DFT results

PET-OMat-S (machine-learned potential) predicts that AuInBi (P63mc) has a lowest optical phonon at the zone centre (negative if imaginary) of 20.18 cm⁻¹.
PBEsol predicts that TaWMo4 (Cmmm) (remark: without LO-TO splitting) has a top optical phonon of 279 cm-1.
DD-r2SCANH gives CsRbAu2S4 (P4/m) a theoretical band gap of 2.41 eV.
GAM predicts that Al replacing Ga (Al_Ga) in Pt4Zn3Ga (C2/m) (1 in 4) has a density of states within about 0.4 eV of the Fermi level of 0.228 states/eV per atom.
r2SCAN predicts that AgGa2AsSeS (C2221) has a volume of 23.2 Å³/atom.
HSEsol predicts that a CaLa2ThN4(100) slab (I4/mmm) (12.8 Å film) has a theoretical smallest direct gap of 1.629 eV.
HSE03 predicts that Ir replacing Fe (Ir_Fe) (next to 8 Fe) in gupeiite (triiron silicide) (1 in 24) has a density of states within about 0.4 eV of the Fermi level of 0.430 states/eV per atom, a spin polarisation near the Fermi level of -52.20 %, a net spin moment of the cell of 61.54 μB and a largest spin moment on one atom of 3.072 μB.
PBEsol predicts that Pd6Au5Zn (Immm) has a density of states within about 0.4 eV of the Fermi level of 0.758 states/eV per atom, a shear modulus (Hill average) of 26.00 GPa, a Young's modulus (Hill average) of 74.33 GPa and a Poisson's ratio (Hill average) of 0.430.
r2SCAN predicts that the (010) surface of Ti4CoAl3 (Cm) (6.0 Å film) has a density of states within about 0.2 eV of the Fermi level of 0.903 states/eV per atom.
HSE06 gives the (100) surface of CaMg2Cu4 (I4/mmm) (9.9 Å film) (remark: doubtful) a density of states within about 0.2 eV of the Fermi level of 0.355 states/eV per atom.
HSE06 gives TaNi (P4/nmm) an elastic constant C33 of 351.4 GPa, an elastic constant C44 of 113.7 GPa, a Poisson's ratio (Hill average) of 0.315, a longitudinal speed of sound in a polycrystal of 5.068 km/s, a transverse speed of sound in a polycrystal of 2.634 km/s and an elastic Debye temperature of 362.1 K.
r2SCAN gives a neutral vacancy on the Gd sublattice (V_Gd) in KGdS2 (R-3m) (28-atom cell) (remark: doubtful: the run may have ended in a false, metastable or unconverged electronic or spin state) a net spin moment of the cell of 44.85 μB.
r2SCAN+rVV10 predicts that a BeZn3Se4(11-20) slab (R3m) (3.9 Å film) has an electron affinity of 2.97 eV.
r2SCAN predicts that a Ti2Cr2C3(001) slab (C2/m) (4.8 Å film) (remark: doubtful: the cells may be in different spin or electronic states, so their differences needn't come from the stated change) has a surface energy of 2.44 J/m2.
GW (G0W0 from r2SCAN) gives Ga9TeSe5S3 (P31m) (close pair) a theoretical widest gap near the Fermi level of 1.994 eV and a theoretical gap between filled and empty levels of 1.994 eV.
OFR2 predicts that Br substituting for S in Np4SO3 (Pm-3m) (1 in 4) (remark: doubtful) has a density of states within about 0.4 eV of the Fermi level of 1.602 states/eV per atom and a spin polarisation near the Fermi level of 69.16 %.